Relaxed structures from a DFT study of W on Si's site at the Si core of the basal 30° Shockley partial in SiC (P63mc)

They can include metastable forms and reference structures, such as a clean host or a free molecule. Learned potentials proposed many of the starting structures, and made any amorphous part.

The defect in the dipole's cell (C448Si447W, net moment 2 μB), relaxed in r2SCAN:
896
Lattice="19.1785 -20.1684 -0.681 18.2296 20.1684 0.7312 0 0 12.3107" pbc="T T T"
Si 11.868 0.265 0.047
Si 17.144 0.311 0.033
Si 20.817 -2.199 0.135
C 15.394 -0.33 0.089
C 17.277 -17.959 0.188
Si 20.838 -17.333 0.193
C 20.889 -15.442 0.247
C 20.897 -5.353 0.243
Si 19.105 -4.729 0.23
C 19.052 -2.833 0.16
C 24.436 -2.798 0.189
Si 15.491 -2.219 0.194
Si 26.216 -2.141 0.206
C 15.555 -15.436 0.282
Si 19.115 -14.809 0.257
C 19.142 -12.913 0.289
C 24.502 -12.926 0.313
Si 15.585 -12.289 0.323
Si 20.926 -12.29 0.29
C 15.593 -10.404 0.324
C 20.933 -10.398 0.302
Si 17.37 -9.772 0.302
Si 22.714 -9.762 0.323
C 17.363 -7.879 0.285
C 22.707 -7.861 0.318
Si 15.583 -7.26 0.299
Si 20.919 -7.244 0.284
C 15.563 -5.375 0.272
Si 13.782 -4.756 0.312
Si 24.475 -4.696 0.28
C 13.742 -2.863 0.277
Si 10.25 -2.318 0.338
C 13.806 -12.904 0.363
C 10.256 -10.392 0.428
C 26.288 -10.404 0.384
Si 12.036 -9.774 0.376
C 12.033 -7.892 0.356
Si 10.253 -7.285 0.418
Si 26.285 -7.213 0.392
C 10.25 -5.413 0.422
C 26.282 -5.301 0.359
Si 28.071 -9.769 0.451
C 28.067 -7.857 0.477
Si 8.479 -4.784 0.496
Si 29.897 -4.703 0.543
C 8.487 -2.906 0.535
C 31.675 -5.354 0.596
C 29.945 -2.807 0.603
Si 4.999 -2.221 0.65
Si 8.667 0.248 0.592
C 3.221 -2.845 0.665
Si 31.768 -2.209 0.687
C 5.075 -0.327 0.748
C 31.908 -0.33 0.831
Si 3.327 0.312 0.776
Si 35.427 0.318 0.835
Si 30.173 0.313 0.901
C 3.428 2.203 0.872
Si 7.051 2.788 0.937
C 8.848 2.115 0.989
C 30.317 2.179 1.001
Si 33.747 2.842 0.956
C 7.09 4.685 0.995
Si 5.304 5.338 0.963
Si 7.112 7.86 1.04
Si 10.697 5.296 1.122
Si 32.019 5.373 1.065
C 10.689 7.211 1.124
W 28.384 2.815 1.155
C 28.483 4.881 1.166
Si 26.696 5.429 1.247
C 26.697 7.307 1.235
Si 12.472 7.852 1.206
Si 28.487 7.9 1.174
C 12.464 9.752 1.216
Si 24.925 10.401 1.229
C 24.928 12.282 1.224
Si 12.473 12.92 1.248
C 25.003 2.259 1.323
C 12.496 4.683 1.259
C 23.177 4.756 1.325
Si 16.075 5.349 1.329
Si 21.399 5.375 1.345
C 16.051 7.246 1.284
C 21.38 7.266 1.311
Si 17.826 7.876 1.305
Si 23.15 7.899 1.286
C 17.817 9.765 1.293
C 23.148 9.778 1.267
Si 14.249 10.388 1.262
Si 19.596 10.399 1.293
C 14.254 12.289 1.281
C 19.604 12.292 1.3
Si 17.828 12.914 1.308
Si 23.158 12.909 1.27
C 17.854 14.803 1.339
C 23.174 14.792 1.301
Si 16.083 15.435 1.338
Si 21.411 15.431 1.337
Si 25.072 0.356 1.444
C 14.339 2.189 1.424
C 19.701 2.216 1.431
Si 12.523 2.786 1.355
Si 17.914 2.837 1.429
Si 23.217 2.869 1.376
C 17.862 4.726 1.36
C 16.135 17.331 1.398
Si 17.925 17.962 1.416
C 23.342 -0.295 1.53
Si 19.805 0.321 1.537
C 18.008 19.857 1.493
C 18.058 -0.322 1.577
Si 14.451 0.298 1.602
C 19.935 -17.96 1.718
Si 18.172 -17.33 1.736
C 16.394 -2.846 1.733
C 21.73 -2.821 1.697
Si 18.15 -2.21 1.687
Si 23.501 -2.181 1.692
C 12.662 -0.352 1.695
C 18.218 -15.44 1.791
Si 16.449 -14.806 1.82
Si 21.794 -14.815 1.796
C 21.82 -12.916 1.827
Si 18.253 -12.29 1.833
Si 23.607 -12.294 1.85
C 18.261 -10.401 1.839
Si 20.039 -9.768 1.838
C 14.695 -7.88 1.847
C 20.031 -7.872 1.825
Si 18.248 -7.253 1.817
C 18.226 -5.364 1.781
C 23.582 -5.335 1.82
Si 16.442 -4.739 1.793
Si 21.782 -4.718 1.776
C 27.209 -2.729 1.819
Si 12.828 -2.234 1.808
C 16.473 -12.913 1.852
Si 12.925 -12.273 1.914
C 12.929 -10.395 1.906
C 23.61 -10.396 1.869
Si 14.703 -9.77 1.866
Si 25.394 -9.76 1.914
C 25.388 -7.848 1.92
Si 12.914 -7.266 1.883
Si 23.598 -7.231 1.861
C 12.895 -5.379 1.867
Si 11.114 -4.758 1.944
Si 27.192 -4.66 1.905
Si 9.364 -9.773 1.975
C 9.362 -7.897 1.962
Si 7.589 -7.275 2.022
Si 28.966 -7.227 2.034
C 7.598 -5.4 2.045
C 11.067 -2.832 1.951
C 28.977 -5.322 2.051
Si 5.839 -4.749 2.105
Si 7.666 -2.259 2.117
Si 29.053 -2.169 2.145
Si 32.584 -4.729 2.161
C 5.877 -2.856 2.163
C 32.638 -2.835 2.23
Si 2.349 -2.209 2.215
C 7.827 -0.367 2.195
Si 34.436 -2.205 2.265
C 2.422 -0.314 2.292
Si 0.67 0.318 2.314
Si 6.027 0.287 2.276
C 29.267 -0.302 2.443
C 34.529 -0.31 2.364
Si 32.771 0.324 2.397
Si 27.638 0.565 2.412
C 6.127 2.175 2.444
Si 4.346 2.82 2.428
C 32.863 2.215 2.498
C 4.396 4.713 2.486
Si 9.781 2.727 2.619
Si 31.109 2.861 2.561
C 9.791 4.645 2.625
C 31.128 4.75 2.61
Si 8.001 5.309 2.559
C 8.008 7.222 2.584
Si 29.372 5.422 2.697
C 29.379 7.303 2.711
Si 9.792 7.849 2.653
C 9.787 9.754 2.679
Si 11.569 10.391 2.745
C 25.816 4.794 2.809
Si 13.394 5.329 2.8
C 13.374 7.23 2.761
C 24.038 7.286 2.824
Si 15.153 7.865 2.811
Si 20.491 7.886 2.848
Si 25.813 7.909 2.78
C 15.144 9.758 2.807
C 20.485 9.771 2.831
C 25.813 9.781 2.761
Si 16.925 10.393 2.829
Si 22.261 10.404 2.811
C 11.57 12.298 2.772
C 16.933 12.29 2.842
C 22.267 12.292 2.812
Si 15.154 12.913 2.83
Si 20.495 12.915 2.839
C 11.606 2.135 2.897
C 22.35 2.231 2.935
C 27.514 2.308 2.927
Si 25.795 2.921 2.883
C 15.189 4.713 2.868
C 20.523 4.737 2.896
Si 18.741 5.361 2.892
Si 24.045 5.402 2.852
C 18.718 7.255 2.851
C 15.181 14.804 2.861
C 20.517 14.801 2.87
Si 18.75 15.435 2.887
C 18.797 17.329 2.944
C 26.042 -0.258 2.981
C 17.035 2.206 2.977
Si 15.237 2.824 2.951
Si 20.57 2.849 2.955
C 15.403 -0.334 3.133
C 20.697 -0.311 3.095
Si 17.148 0.31 3.09
Si 22.442 0.336 3.05
C 19.05 -2.834 3.241
Si 20.814 -2.199 3.216
C 17.279 -17.958 3.268
Si 20.84 -17.333 3.269
C 20.89 -15.442 3.324
Si 19.116 -14.809 3.334
C 15.564 -5.375 3.347
C 20.896 -5.354 3.322
Si 19.104 -4.729 3.309
C 13.743 -2.867 3.333
C 24.446 -2.79 3.265
Si 15.492 -2.223 3.259
Si 26.233 -2.125 3.279
Si 11.792 0.255 3.296
C 15.557 -15.434 3.36
C 13.809 -12.902 3.44
C 19.143 -12.913 3.367
C 24.5 -12.923 3.391
Si 15.587 -12.287 3.399
Si 20.927 -12.29 3.367
C 15.594 -10.403 3.399
C 20.933 -10.398 3.38
Si 17.37 -9.772 3.378
Si 22.714 -9.763 3.401
C 12.034 -7.891 3.434
C 17.363 -7.879 3.361
C 22.706 -7.862 3.396
Si 15.584 -7.261 3.376
Si 20.919 -7.244 3.362
C 26.283 -5.301 3.436
Si 13.783 -4.758 3.385
Si 24.478 -4.692 3.357
C 10.256 -10.385 3.507
C 26.288 -10.404 3.462
Si 12.037 -9.773 3.451
Si 28.071 -9.769 3.528
Si 10.253 -7.286 3.486
Si 26.285 -7.213 3.469
C 10.248 -5.415 3.492
C 28.067 -7.857 3.554
Si 8.477 -4.79 3.585
Si 29.895 -4.704 3.626
C 8.475 -2.917 3.646
Si 10.229 -2.316 3.598
C 31.673 -5.355 3.675
C 3.221 -2.844 3.737
C 29.937 -2.808 3.694
Si 5.001 -2.221 3.719
Si 31.75 -2.19 3.771
C 5.084 -0.327 3.791
Si 3.331 0.312 3.833
Si 8.594 0.263 3.841
C 31.858 -0.294 3.925
Si 35.428 0.32 3.913
C 3.431 2.202 3.947
Si 30.1 0.355 3.998
Si 7.037 2.803 4.022
Si 33.751 2.845 4.037
Si 5.3 5.343 4.042
C 8.813 2.139 4.085
C 30.204 2.245 4.103
C 7.083 4.695 4.075
Si 32.022 5.376 4.143
Si 7.111 7.86 4.118
C 10.218 -0.507 4.16
Si 10.699 5.297 4.197
C 10.69 7.211 4.2
Si 28.476 2.942 4.298
C 12.502 4.688 4.33
C 28.487 4.813 4.255
Si 26.71 5.419 4.325
C 26.708 7.299 4.312
Si 12.472 7.852 4.283
Si 28.488 7.912 4.252
C 12.465 9.752 4.294
C 23.148 9.779 4.345
Si 14.248 10.388 4.339
Si 24.925 10.403 4.306
C 24.929 12.284 4.301
Si 12.473 12.92 4.326
Si 23.158 12.91 4.346
C 24.953 2.259 4.427
Si 12.536 2.796 4.426
C 17.86 4.725 4.438
C 23.172 4.756 4.406
Si 16.073 5.348 4.407
Si 21.397 5.376 4.424
C 16.05 7.245 4.362
C 21.38 7.267 4.389
Si 17.825 7.876 4.383
Si 23.15 7.899 4.365
C 17.817 9.765 4.371
Si 19.596 10.399 4.371
C 14.254 12.289 4.359
C 19.604 12.292 4.378
Si 17.828 12.914 4.386
C 17.854 14.804 4.417
C 23.175 14.793 4.374
Si 16.083 15.436 4.416
Si 21.411 15.432 4.412
Si 25.103 0.369 4.503
C 14.355 2.191 4.495
C 19.698 2.215 4.51
Si 17.91 2.835 4.507
Si 23.196 2.868 4.465
C 16.136 17.331 4.476
Si 17.925 17.963 4.494
C 23.357 -0.292 4.591
Si 19.794 0.32 4.617
C 18.008 19.858 4.573
C 18.04 -0.32 4.657
Si 14.536 0.297 4.664
C 19.939 -17.96 4.796
Si 18.174 -17.33 4.814
C 16.383 -2.843 4.812
C 21.732 -2.821 4.772
Si 18.142 -2.209 4.766
Si 23.503 -2.176 4.765
C 12.847 -0.367 4.752
C 18.219 -15.439 4.869
Si 16.45 -14.805 4.898
Si 21.791 -14.811 4.874
C 16.473 -12.911 4.93
C 21.818 -12.913 4.905
Si 18.253 -12.289 4.911
Si 23.607 -12.294 4.928
C 18.261 -10.401 4.917
C 23.61 -10.396 4.947
Si 14.709 -9.775 4.944
Si 20.039 -9.768 4.916
C 14.707 -7.892 4.924
C 20.03 -7.871 4.903
Si 18.247 -7.252 4.894
Si 23.598 -7.231 4.938
C 12.928 -5.418 4.945
C 18.222 -5.364 4.859
C 23.582 -5.335 4.895
Si 16.436 -4.737 4.872
Si 21.783 -4.717 4.853
C 27.196 -2.731 4.898
Si 12.874 -2.261 4.882
Si 12.927 -12.27 4.99
C 12.93 -10.393 4.983
Si 25.394 -9.76 4.991
C 9.364 -7.888 5.041
C 25.389 -7.848 4.998
Si 12.931 -7.285 4.961
Si 11.154 -4.837 5.018
Si 27.189 -4.659 4.983
C 11.168 -3.008 5.021
Si 9.365 -9.767 5.054
Si 7.588 -7.276 5.102
Si 28.965 -7.227 5.112
C 7.59 -5.404 5.126
C 28.973 -5.323 5.13
Si 5.829 -4.755 5.183
Si 32.584 -4.725 5.235
C 5.844 -2.869 5.242
Si 7.603 -2.251 5.199
Si 29.023 -2.147 5.221
C 32.638 -2.829 5.301
Si 2.357 -2.209 5.292
Si 34.436 -2.202 5.34
C 7.616 -0.357 5.295
C 2.441 -0.313 5.369
C 34.529 -0.307 5.436
Si 0.679 0.317 5.391
Si 5.93 0.303 5.368
C 29.16 -0.259 5.51
Si 32.776 0.331 5.465
C 6.103 2.189 5.524
Si 4.336 2.832 5.508
C 32.854 2.221 5.568
Si 31.104 2.867 5.634
C 4.389 4.721 5.564
Si 8.003 5.31 5.636
Si 9.8 2.74 5.687
C 9.796 4.653 5.702
C 31.13 4.756 5.688
C 8.008 7.222 5.662
Si 9.793 7.848 5.73
C 27.584 2.379 5.82
Si 29.376 5.433 5.767
C 13.373 7.228 5.839
C 29.38 7.306 5.78
C 9.787 9.754 5.757
C 25.815 9.782 5.837
Si 11.569 10.391 5.823
C 11.569 12.298 5.85
C 10.245 -0.515 5.9
Si 25.828 2.93 5.916
C 15.187 4.712 5.949
C 25.818 4.8 5.883
Si 13.391 5.325 5.881
Si 24.046 5.402 5.927
C 18.718 7.256 5.929
C 24.04 7.286 5.901
Si 15.152 7.865 5.889
Si 20.491 7.886 5.926
Si 25.817 7.907 5.856
C 15.143 9.758 5.885
C 20.485 9.772 5.909
Si 16.925 10.394 5.907
Si 22.261 10.404 5.888
C 16.932 12.29 5.92
C 22.268 12.293 5.889
Si 15.153 12.914 5.908
Si 20.496 12.916 5.917
C 15.18 14.806 5.939
C 20.519 14.803 5.947
C 25.945 -0.283 6.048
C 11.637 2.154 5.956
C 22.339 2.229 6.019
Si 15.232 2.823 6.032
Si 20.565 2.847 6.037
C 20.521 4.736 5.974
Si 18.741 5.362 5.969
Si 18.751 15.436 5.965
C 18.801 17.331 6.022
Si 22.452 0.335 6.119
Si 27.588 0.555 6.146
C 17.031 2.206 6.059
C 15.394 -0.33 6.244
C 20.704 -0.313 6.17
Si 11.869 0.265 6.203
Si 17.144 0.311 6.189
C 17.276 -17.957 6.343
Si 20.84 -17.332 6.348
C 19.051 -2.834 6.316
C 24.431 -2.799 6.343
Si 15.491 -2.219 6.35
Si 20.816 -2.2 6.291
C 15.557 -15.433 6.437
C 20.89 -15.442 6.402
Si 19.116 -14.808 6.413
C 19.143 -12.913 6.444
Si 20.927 -12.289 6.446
C 17.363 -7.879 6.44
Si 20.919 -7.244 6.44
C 15.563 -5.375 6.428
C 20.897 -5.353 6.399
Si 19.105 -4.729 6.386
Si 24.473 -4.696 6.435
C 13.742 -2.862 6.432
Si 26.208 -2.136 6.353
C 13.809 -12.901 6.518
C 24.502 -12.926 6.469
Si 15.587 -12.287 6.478
C 15.594 -10.402 6.48
C 20.933 -10.398 6.458
C 26.288 -10.403 6.54
Si 12.037 -9.772 6.531
Si 17.37 -9.771 6.457
Si 22.715 -9.762 6.479
C 12.034 -7.89 6.512
C 22.707 -7.861 6.474
Si 15.583 -7.26 6.454
Si 26.285 -7.212 6.548
C 26.281 -5.299 6.515
Si 13.782 -4.755 6.467
Si 10.25 -2.318 6.493
C 10.257 -10.386 6.583
Si 28.071 -9.769 6.606
C 28.067 -7.856 6.632
Si 10.253 -7.284 6.573
C 10.25 -5.412 6.577
Si 8.479 -4.784 6.651
Si 29.896 -4.699 6.698
C 8.487 -2.906 6.691
Si 8.668 0.248 6.747
C 31.673 -5.351 6.751
C 3.221 -2.845 6.82
C 29.94 -2.801 6.757
Si 4.999 -2.221 6.805
Si 31.755 -2.191 6.842
C 5.075 -0.327 6.903
Si 3.328 0.312 6.931
C 31.882 -0.296 6.987
Si 35.425 0.321 6.988
C 3.429 2.203 7.027
Si 30.145 0.348 7.06
C 8.848 2.115 7.144
Si 7.051 2.787 7.093
Si 33.746 2.846 7.111
Si 5.304 5.338 7.119
C 30.207 2.248 7.173
C 7.09 4.685 7.151
Si 32.023 5.378 7.221
Si 7.112 7.86 7.196
Si 28.485 2.985 7.299
C 28.495 4.839 7.319
Si 10.697 5.296 7.278
C 10.689 7.211 7.279
Si 28.488 7.91 7.329
C 12.496 4.683 7.414
Si 26.711 5.424 7.399
C 16.05 7.246 7.44
C 26.708 7.301 7.389
Si 12.472 7.852 7.361
Si 23.152 7.898 7.442
C 12.464 9.753 7.371
C 17.817 9.765 7.448
C 23.148 9.778 7.422
Si 14.248 10.389 7.417
Si 19.595 10.4 7.448
Si 24.925 10.401 7.384
C 14.253 12.29 7.437
C 24.928 12.282 7.379
Si 12.472 12.922 7.403
Si 23.158 12.91 7.425
C 24.985 2.253 7.478
Si 12.523 2.786 7.51
Si 23.211 2.865 7.533
C 17.86 4.726 7.516
C 23.177 4.754 7.481
Si 16.074 5.35 7.484
Si 21.399 5.374 7.501
C 21.381 7.266 7.466
Si 17.825 7.877 7.461
C 19.603 12.293 7.455
Si 17.828 12.915 7.463
C 17.853 14.804 7.494
C 23.174 14.792 7.456
Si 16.082 15.438 7.493
Si 21.411 15.431 7.492
Si 25.071 0.354 7.598
C 14.339 2.189 7.579
C 19.693 2.215 7.587
Si 17.91 2.837 7.585
C 16.134 17.333 7.553
Si 17.924 17.963 7.57
C 18.006 19.859 7.648
C 18.058 -0.322 7.733
C 23.341 -0.297 7.687
Si 19.804 0.32 7.694
Si 18.149 -2.211 7.843
Si 23.5 -2.181 7.848
Si 14.451 0.298 7.757
C 19.937 -17.959 7.872
Si 18.174 -17.329 7.889
C 18.219 -15.439 7.945
C 18.226 -5.365 7.937
Si 16.441 -4.739 7.949
Si 21.782 -4.718 7.932
C 16.393 -2.846 7.889
C 21.729 -2.823 7.853
C 12.662 -0.352 7.851
Si 16.45 -14.805 7.976
Si 21.794 -14.815 7.951
C 16.474 -12.912 8.008
C 21.82 -12.916 7.983
Si 18.254 -12.289 7.988
Si 23.607 -12.293 8.005
C 18.261 -10.401 7.995
C 23.61 -10.396 8.024
Si 14.704 -9.77 8.022
Si 20.04 -9.767 7.993
C 14.696 -7.879 8.002
C 20.031 -7.871 7.98
Si 12.914 -7.265 8.039
Si 18.248 -7.253 7.972
Si 23.598 -7.23 8.017
C 12.895 -5.379 8.023
C 23.582 -5.334 7.976
C 27.207 -2.719 7.973
Si 12.828 -2.234 7.964
Si 12.927 -12.271 8.068
C 12.929 -10.394 8.061
Si 9.364 -9.772 8.131
Si 25.394 -9.76 8.069
C 9.362 -7.896 8.118
C 25.388 -7.848 8.076
Si 11.114 -4.758 8.1
Si 27.192 -4.654 8.06
C 11.067 -2.832 8.107
Si 7.589 -7.275 8.178
Si 28.966 -7.225 8.189
C 7.598 -5.399 8.201
C 28.976 -5.318 8.205
Si 5.839 -4.749 8.26
Si 32.583 -4.723 8.313
C 5.877 -2.856 8.318
Si 7.666 -2.259 8.272
Si 29.054 -2.158 8.297
C 32.635 -2.826 8.379
Si 2.349 -2.209 8.37
Si 34.435 -2.202 8.419
C 7.827 -0.367 8.35
C 2.423 -0.314 8.447
Si 6.027 0.287 8.432
C 34.526 -0.307 8.516
Si 0.671 0.319 8.468
Si 27.638 0.551 8.501
C 29.279 -0.291 8.607
Si 32.769 0.329 8.551
C 6.127 2.175 8.599
C 32.854 2.22 8.643
Si 4.346 2.82 8.584
C 4.396 4.713 8.642
Si 31.104 2.864 8.709
Si 8.001 5.309 8.714
C 8.008 7.222 8.74
C 27.616 2.375 8.824
Si 9.781 2.727 8.775
C 9.791 4.645 8.781
C 31.13 4.754 8.765
Si 29.377 5.431 8.846
Si 9.792 7.849 8.808
C 9.787 9.755 8.835
C 13.374 7.23 8.916
C 29.38 7.304 8.858
Si 25.817 7.906 8.934
C 25.814 9.779 8.915
Si 11.569 10.391 8.901
C 11.569 12.299 8.927
Si 25.846 2.92 8.977
C 15.188 4.713 9.024
C 25.825 4.793 8.956
Si 13.393 5.329 8.955
Si 18.74 5.362 9.047
Si 24.05 5.399 9.003
C 18.718 7.256 9.006
C 24.041 7.283 8.978
Si 15.153 7.866 8.966
Si 20.49 7.886 9.002
C 15.143 9.758 8.962
C 20.484 9.771 8.986
Si 16.925 10.394 8.985
Si 22.261 10.404 8.965
C 16.932 12.291 8.997
C 22.267 12.292 8.967
Si 15.153 12.914 8.985
Si 20.495 12.915 8.994
C 15.179 14.807 9.016
C 20.517 14.802 9.025
Si 18.75 15.435 9.042
C 11.606 2.135 9.052
C 17.033 2.206 9.134
C 22.338 2.229 9.085
Si 15.236 2.824 9.107
Si 20.564 2.848 9.109
C 20.521 4.737 9.051
C 18.797 17.329 9.099
C 26.058 -0.243 9.155
Si 17.148 0.31 9.246
Si 22.446 0.336 9.208
C 15.403 -0.335 9.288
C 20.7 -0.312 9.253
C 17.281 -17.958 9.417
Si 20.84 -17.333 9.424
C 19.05 -2.834 9.397
C 24.45 -2.786 9.419
Si 15.491 -2.223 9.415
Si 20.814 -2.2 9.371
Si 26.238 -2.117 9.439
C 15.558 -15.435 9.513
C 20.89 -15.442 9.48
Si 19.116 -14.809 9.49
C 19.143 -12.913 9.522
C 24.5 -12.923 9.546
Si 20.927 -12.29 9.523
C 20.933 -10.398 9.535
Si 17.37 -9.772 9.534
C 17.363 -7.879 9.516
Si 15.583 -7.261 9.532
Si 20.919 -7.244 9.518
C 15.564 -5.376 9.502
C 20.896 -5.353 9.478
Si 13.783 -4.758 9.54
Si 19.104 -4.729 9.465
Si 24.48 -4.689 9.512
C 13.743 -2.867 9.489
Si 11.792 0.254 9.451
C 13.809 -12.902 9.595
Si 15.587 -12.288 9.555
C 15.594 -10.403 9.554
C 26.288 -10.403 9.617
Si 12.037 -9.773 9.607
Si 22.714 -9.763 9.557
C 12.034 -7.891 9.589
C 22.706 -7.862 9.551
Si 10.253 -7.286 9.641
Si 26.286 -7.212 9.624
C 10.248 -5.415 9.648
C 26.284 -5.299 9.591
C 10.256 -10.386 9.661
Si 28.071 -9.769 9.683
C 28.067 -7.856 9.709
Si 8.477 -4.79 9.74
C 31.673 -5.354 9.828
Si 29.895 -4.703 9.779
C 8.475 -2.917 9.801
C 29.94 -2.806 9.845
Si 10.229 -2.316 9.753
C 3.221 -2.844 9.892
Si 5.001 -2.221 9.874
Si 31.753 -2.19 9.927
C 5.084 -0.327 9.946
Si 3.331 0.312 9.988
Si 8.594 0.263 9.996
C 31.87 -0.296 10.083
Si 35.43 0.32 10.066
C 3.43 2.202 10.102
Si 30.115 0.352 10.152
C 8.813 2.138 10.241
C 30.214 2.242 10.247
Si 7.037 2.803 10.178
Si 33.754 2.844 10.184
C 7.082 4.695 10.23
Si 5.3 5.343 10.197
C 10.218 -0.507 10.316
Si 28.488 2.944 10.316
Si 32.023 5.376 10.299
Si 7.111 7.86 10.273
C 28.491 4.812 10.392
Si 10.699 5.297 10.352
C 10.69 7.211 10.355
Si 12.472 7.852 10.439
Si 28.488 7.911 10.406
C 12.465 9.752 10.449
C 24.958 2.261 10.528
C 12.502 4.688 10.486
Si 26.713 5.418 10.474
C 16.05 7.245 10.517
C 21.38 7.267 10.543
C 26.709 7.298 10.467
Si 17.825 7.876 10.538
Si 23.15 7.899 10.517
C 17.817 9.765 10.526
C 23.148 9.778 10.499
Si 14.248 10.389 10.495
Si 19.596 10.399 10.526
Si 24.925 10.402 10.46
C 14.254 12.289 10.514
C 19.604 12.292 10.533
C 24.929 12.284 10.455
Si 12.473 12.921 10.48
Si 17.828 12.914 10.541
Si 23.158 12.91 10.501
C 23.175 14.793 10.529
Si 12.536 2.796 10.581
Si 23.199 2.869 10.597
C 17.861 4.725 10.594
C 23.173 4.757 10.556
Si 16.073 5.348 10.562
Si 21.398 5.376 10.576
C 17.854 14.804 10.572
Si 16.083 15.436 10.57
Si 21.411 15.432 10.567
C 16.136 17.331 10.629
Si 17.926 17.963 10.648
Si 25.12 0.375 10.664
C 14.355 2.191 10.651
C 19.698 2.215 10.666
Si 17.911 2.835 10.663
C 18.009 19.858 10.726
C 18.04 -0.32 10.813
C 23.371 -0.29 10.752
Si 14.536 0.297 10.819
Si 19.795 0.32 10.773
C 21.735 -2.82 10.928
Si 18.143 -2.209 10.921
Si 23.508 -2.175 10.921
C 12.847 -0.367 10.907
C 19.938 -17.961 10.951
Si 18.173 -17.331 10.968
C 18.219 -15.44 11.024
Si 21.791 -14.811 11.03
C 18.222 -5.364 11.015
Si 16.436 -4.737 11.027
Si 21.785 -4.716 11.009
C 16.383 -2.842 10.968
Si 12.874 -2.261 11.037
Si 16.449 -14.806 11.054
C 16.472 -12.912 11.086
C 21.818 -12.914 11.061
Si 12.925 -12.273 11.144
Si 18.253 -12.29 11.066
Si 23.607 -12.294 11.084
C 12.93 -10.394 11.139
C 18.26 -10.401 11.072
C 23.611 -10.396 11.102
Si 14.708 -9.776 11.099
Si 20.039 -9.768 11.071
Si 25.394 -9.76 11.147
C 14.706 -7.893 11.08
C 20.03 -7.871 11.058
Si 12.931 -7.286 11.117
Si 18.246 -7.252 11.05
Si 23.599 -7.23 11.093
C 12.928 -5.418 11.1
C 23.584 -5.334 11.05
Si 27.19 -4.659 11.138
C 27.201 -2.731 11.055
Si 9.365 -9.77 11.209
C 9.365 -7.889 11.196
C 25.389 -7.847 11.153
Si 11.154 -4.837 11.174
C 11.168 -3.008 11.176
Si 7.588 -7.277 11.257
Si 28.966 -7.227 11.267
C 7.59 -5.404 11.281
C 28.975 -5.323 11.284
Si 5.829 -4.755 11.339
Si 32.586 -4.73 11.389
C 5.844 -2.869 11.398
Si 7.602 -2.251 11.354
Si 2.356 -2.209 11.448
Si 29.031 -2.156 11.374
C 32.643 -2.837 11.452
Si 34.439 -2.205 11.495
C 7.615 -0.357 11.451
C 2.441 -0.314 11.524
Si 0.679 0.317 11.546
Si 5.93 0.303 11.523
C 34.538 -0.311 11.59
Si 32.786 0.323 11.622
C 29.184 -0.275 11.665
C 6.102 2.189 11.68
C 32.873 2.214 11.713
C 27.503 2.319 11.728
Si 4.335 2.832 11.664
C 4.389 4.721 11.72
Si 9.799 2.74 11.842
Si 31.127 2.86 11.774
C 31.131 4.749 11.842
Si 8.003 5.31 11.791
C 8.008 7.222 11.818
C 9.796 4.653 11.858
Si 29.375 5.42 11.919
C 29.38 7.302 11.929
Si 9.793 7.848 11.886
C 9.787 9.754 11.912
Si 25.793 2.938 12.025
C 25.814 4.803 12.031
Si 13.392 5.325 12.036
C 13.373 7.228 11.995
Si 15.152 7.865 12.044
Si 25.814 7.909 12.01
C 15.143 9.757 12.04
C 25.814 9.783 11.991
Si 11.569 10.391 11.978
Si 22.261 10.404 12.043
C 11.57 12.298 12.005
C 22.269 12.293 12.044
C 10.245 -0.515 12.055
C 11.637 2.154 12.112
C 15.187 4.712 12.105
C 20.524 4.737 12.128
Si 18.742 5.361 12.124
Si 24.043 5.406 12.078
C 18.719 7.255 12.084
C 24.037 7.288 12.055
Si 20.491 7.886 12.08
C 20.485 9.771 12.063
Si 16.925 10.393 12.062
C 16.933 12.289 12.075
Si 15.154 12.912 12.063
Si 20.496 12.916 12.072
C 15.182 14.803 12.094
C 20.519 14.802 12.103
Si 18.751 15.436 12.12
C 25.973 -0.282 12.232
Si 27.617 0.569 12.232
C 17.032 2.206 12.215
C 22.354 2.231 12.167
Si 15.233 2.823 12.187
Si 20.572 2.848 12.189
C 18.8 17.33 12.177
C 20.707 -0.311 12.324
Si 22.456 0.336 12.273
